First-principles data

Task: estimate the r²SCAN result for the (010) surface of Hf6In5Sb (Cmmm) (13.2 Å film).
Answer: specific surface energy 1.32 J/m^2

Q: What does HSE give for Cu substituting for Si in In2Si2O7 (Fd-3m) (1 in 8) (remark: doubtful)?
A: The computed widest DOS gap near the Fermi level E_F is 1.351 eV.

Q: What does r²SCAN give for Y_i^{0} in trigonal Ba3YNb2O9 (P-3m1) (30 atoms per supercell, pure elements as reference)?
A: The formation energy E_f is 5.18 eV.

Task: estimate the HSE result for the (100) surface of Zn2Cr3O8 (C2/m) (9.5 Å film).
Answer: computed E_gap 2.15 eV

Task: estimate the vdW-DF-C09 result for trigonal Ir3Rh5Co8 (P3m1).
Answer: density of states within about 0.4 eV of the Fermi energy 1.230 states/eV per atom, spin polarization around the Fermi energy -18.63 % and maximum local spin moment 1.700 μB

Task: estimate the HSE result for tetragonal LiAgAl2S4 (I-4).
Answer: cell parameter a 5.659 Å, unit-cell parameter c 10.29 Å, density 2.992 g/cm³, average nearest-neighbour interatomic distance 2.322 Å and Al–neighbour distance averaged over the 4 closest atoms 2.260 Å

Q: What does SevenNet-l3i5 (machine-learned potential) give for PtAgGa2 (Pmc21)?
A: The θ_D from elastic constants is 179.7 K.

Task: estimate the BEEF-vdW result for Si_Ge^{0} (14-fold site) in monoclinic Ta2WGe3Si3 (C2) (27 atoms per supercell, pure elements as reference) (remark: doubtful: it includes the strain energy of another functional's geometry).
Answer: formation energy E_f -0.63 eV

Q: What does GGA-PBEsol give for In_Zn (8-fold site) in hexagonal BaMg6Zn4 (P-6m2) (substitution level 1/12)?
A: The substitution energy is -0.30 eV.

Task: estimate the r²SCAN result for SnGe3RuP4 (P1).
Answer: CBM effective mass 0.23 m0

Task: estimate the BEEF-vdW result for a (100) slab of tetragonal YPdBC (P4/nmm) (11.1 Å thick).
Answer: work function φ 3.89 eV

Q: What does GGA-PBEsol give for tetragonal Ti5Te4 (I4/m)?
A: The computed E_gap is 0.00 eV.

Task: estimate the r2SCAN+rVV10+SOC result for rhombohedral Ga5PAs3Sb (R3m) (remark: doubtful: it includes the strain energy of another functional's geometry).
Answer: E_f -0.37 eV atom⁻¹

Q: What does GGA-PBEsol give for Fe4Co8SiGe3 (Pm-3m)?
A: The volume is 11.1 Å³/atom.

Task: estimate the v2-sregTM result for a (110) slab of VPt8 (≈12-Å-thick layer).
Answer: work function φ 5.43 eV

Q: What does HSE give for a (111) slab of cubic Y3Al (Pm-3m) (8.2 Å thick)?
A: The density of states within about 0.2 eV of the Fermi energy is 0.830 states/eV per atom.

Q: What does r2SCAN+SOC give for PdIn (Pm-3m)?
A: The density of states within about 0.4 eV of the Fermi energy is 0.340 states/eV per atom.

Task: estimate the r2SCAN+SOC result for a neutral Pd-on-Pt antisite (site 1 of 2) in Ti5Pt4Pd (P4/mmm) (40-atom cell).
Answer: density of states within about 0.4 eV of the Fermi energy 1.006 states/eV per atom

Q: What does vdW-DF3-opt1 give for cubic Ti4Ir7Si6 (Im-3m)?
A: The density of states within about 0.4 eV of the Fermi energy is 0.707 states/eV per atom.

Task: estimate the HSE result for Si_N (site 3 of 4) in monoclinic Sr2NbN3 (C2/c) (substitution level 1/12).
Answer: computed widest DOS gap near the Fermi level E_F 0.979 eV, computed energy gap between occupied and unoccupied states 0.979 eV, net spin magnetisation per cell 1 μB and maximum local spin moment 0.306 μB

Q: What does r²SCAN give for a (110) slab of tetragonal MgZrAg (P4/nmm) (11.6 Å thick)?
A: The specific surface energy is 1.39 J/m^2.

Task: estimate the BLYP result for Ni_Cu (site 3 of 4) in rhombohedral Ag2Cu4Al (R3m) (25% Ni-doped).
Answer: density of states within about 0.4 eV of the Fermi energy 0.505 states/eV per atom and spin polarization around the Fermi energy -13.87 %

Q: What does HISS+SOC give for monoclinic Al5In3Sb4As4 (Cm)?
A: The computed E_gap is 0.79 eV.

Q: What does PET-MAD-S 1.6 (machine-learned potential) give for monoclinic Pb3SnSe4 (C2/m)?
A: The volume is 29.1 Å³/atom.